Calculations on Ni₂Al₃ (space group P3̄m1, No. 164) (with the lattice vectors of Pt₂Al₃) with DFT-r2SCAN yield a DOS within ~0.2 eV of EF of 0.266 states/eV per atom, an isotropically averaged Drude plasma energy of 4.925 eV, a ħω_p,ab of 5.315 eV, a Drude plasma energy ħω_p along the c axis of 4.034 eV, an orientation-averaged ρλ product of 16.05 10⁻¹⁶ Ω m² and a basal-plane resistivity scaling figure of merit (ρ0λ) of 13.74 10⁻¹⁶ Ω m².
Calculations on CaSi₂Ge₂ (space group P3̄m1, No. 164) (with the lattice vectors of CaAl₂Ge₂) with PBE+D3(BJ) yield a DOS within ~0.2 eV of EF of 0.307 states/eV per atom.
With DFT (LDA), we obtain for strontium monosilicide (SrSi) (space group Cmcm, No. 63) a DOS within ~0.2 eV of EF of 0.397 states/eV per atom.
Calculations on VNbCN (space group R3m, No. 160) (with the lattice vectors of TiNbCN) with DFT-r2SCAN yield a DOS within ~0.2 eV of EF of 0.440 states/eV per atom, an avg. Fermi velocity vF of 4.440 10⁵ m/s, an isotropically averaged Drude plasma energy of 4.870 eV, a ħω_p,ab of 5.483 eV, a Drude plasma energy ħω_p along the c axis of 3.317 eV and an orientation-averaged ρλ product of 10.13 10⁻¹⁶ Ω m².
With DFT-PBE, we obtain for A15 Zr₃Au a DOS within ~0.2 eV of EF of 1.092 states/eV per atom.
Calculations on Pt (space group Fm-3m) with DFT-r2SCAN yield a DOS within ~0.2 eV of EF of 1.751 states/eV per atom, an avg. Fermi velocity vF of 4.345 10⁵ m/s, an isotropically averaged Drude plasma energy of 8.882 eV and an orientation-averaged ρλ product of 3.591 10⁻¹⁶ Ω m². Experiment gives it a plasma energy of 6.6 eV (300 K, infrared Drude fit).
Calculations on Li₂PtAl (space group F4̄3m, No. 216) with optB88-vdW yield a DOS within ~0.2 eV of EF of 0.342 states/eV per atom and an avg. Fermi velocity vF of 8.624 10⁵ m/s.
With DFT-PBE, we obtain for alpha-MoB2 (space group P6/mmm) (at 15 GPa) a DOS within ~0.2 eV of EF of 0.470 states/eV per atom and an avg. Fermi velocity vF of 6.719 10⁵ m/s.
Calculations on beryllium (Be) (space group P6₃/mmc, No. 194) (uniaxial strain ∥ [0001]: +2.4%, transverse dimensions constant) with DFT (LDA) yield a DOS within ~0.2 eV of EF of 0.057 states/eV per atom, an isotropically averaged Drude plasma energy of 5.221 eV, a ħω_p,ab of 5.589 eV, a Drude plasma energy ħω_p along the c axis of 4.393 eV, an orientation-averaged ρλ product of 22.35 10⁻¹⁶ Ω m² and a basal-plane resistivity scaling figure of merit (ρ0λ) of 19.99 10⁻¹⁶ Ω m².
Calculations on shandite-type Ni3Sn2S2 (space group R-3m) (-2.4% uniaxial strain along [0001]) with DFT-r2SCAN yield a DOS within ~0.2 eV of EF of 0.407 states/eV per atom, an energy relative to the unstrained structure of 4.483 meV atom⁻¹ and an axial stress under uniaxial loading (tensile positive) of -3.758 GPa.
With DFT-r2SCAN, we obtain for white tin (tin) ((001) in-plane biaxial strain of -2.4%, no out-of-plane cell relaxation) a DOS within ~0.2 eV of EF of 0.403 states/eV per atom, an avg. Fermi velocity vF of 13.85 10⁵ m/s, an isotropically averaged Drude plasma energy of 9.272 eV, a ħω_p,ab of 9.466 eV, a Drude plasma energy ħω_p along the c axis of 8.871 eV and an orientation-averaged ρλ product of 8.588 10⁻¹⁶ Ω m².
With DFT-r2SCAN, we obtain for alpha-nickel monosulfide (space group P6₃/mmc, No. 194) (uniaxial strain ∥ [11̄00]: -2.4%, transverse dimensions constant) a DOS within ~0.2 eV of EF of 0.619 states/eV per atom, an isotropically averaged Drude plasma energy of 4.546 eV, an orientation-averaged ρλ product of 10.97 10⁻¹⁶ Ω m², an energy relative to the unstrained structure of 4.710 meV atom⁻¹ and an axial stress under uniaxial loading (tensile positive) of -4.938 GPa.
Calculations on rock-salt scandium antimonide (space group Fm3̄m, No. 225) (external pressure of 1.5 GPa) with DFT (LDA) yield a DOS within ~0.2 eV of EF of 0.184 states/eV per atom and an avg. Fermi velocity vF of 7.088 10⁵ m/s.
With RPBE, we obtain for AuCuGe₂ (space group P3̄m1, No. 164) (with the lattice vectors of AuCuSn₂) a DOS within ~0.2 eV of EF of 0.395 states/eV per atom and an avg. Fermi velocity vF of 9.597 10⁵ m/s.
Calculations on MgAg2Cd (space group Fm-3m) (on the lattice of MgAg2Zn) with rSCAN yield a DOS within ~0.2 eV of EF of 0.239 states/eV per atom and an avg. Fermi velocity vF of 14.51 10⁵ m/s.
With PBE+D3, we obtain for β′-AuZn (under uniaxial strain of -0.5% in the [111] direction) a DOS within ~0.2 eV of EF of 0.238 states/eV per atom, an avg. Fermi velocity vF of 15.24 10⁵ m/s, an isotropically averaged Drude plasma energy of 9.416 eV, a ħω_p,ab of 9.383 eV, a Drude plasma energy ħω_p along the c axis of 9.482 eV and an orientation-averaged ρλ product of 8.229 10⁻¹⁶ Ω m².
Calculations on α-zirconium (space group P6₃/mmc, No. 194) (uniaxial strain ∥ [112̄0]: +2.4%, transverse dimensions constant) with PW91 yield a DOS within ~0.2 eV of EF of 1.048 states/eV per atom, an energy relative to the unstrained structure of 5.594 meV atom⁻¹ and an axial stress under uniaxial loading (tensile positive) of 3.022 GPa.
With LAK, we obtain for InVNAs (space group R3m, No. 160) (remark: doubtful) a DOS within ~0.2 eV of EF of 0.686 states/eV per atom and an avg. Fermi velocity vF of 4.272 10⁵ m/s.
Calculations on TiGa₃ (space group P4/mmm, No. 123) (with the lattice vectors of TiAl₃) with DFT (LDA) yield a DOS within ~0.2 eV of EF of 0.643 states/eV per atom and an avg. Fermi velocity vF of 4.623 10⁵ m/s.
Calculations on MgAu (space group Pm3̄m, No. 221) (with the lattice vectors of MgPd) with DFT-r2SCAN yield a DOS within ~0.2 eV of EF of 0.236 states/eV per atom, an avg. Fermi velocity vF of 13.84 10⁵ m/s, an isotropically averaged Drude plasma energy of 9.344 eV and an orientation-averaged ρλ product of 8.387 10⁻¹⁶ Ω m².
Calculations on Ti₂Sn (space group P6₃/mmc, No. 194) with DFT-PBEsol (remark: doubtful) yield a DOS within ~0.2 eV of EF of 0.617 states/eV per atom.
With WC, we obtain for antifluorite magnesium plumbide a DOS within ~0.2 eV of EF of 0.077 states/eV per atom.
With DFT-PBEsol, we obtain for hcp Hf (space group P63/mmc) (+3% shear strain between [0001] and [11-20]) a DOS within ~0.2 eV of EF of 0.808 states/eV per atom, an isotropically averaged Drude plasma energy of 4.214 eV, an orientation-averaged ρλ product of 13.46 10⁻¹⁶ Ω m², an energy relative to the unstrained structure of 2.898 meV atom⁻¹ and a shear stress component of 1.458 GPa.
Calculations on L12 Ni₃Ge with DFT-r2SCAN (remark: doubtful) yield a DOS within ~0.2 eV of EF of 0.487 states/eV per atom.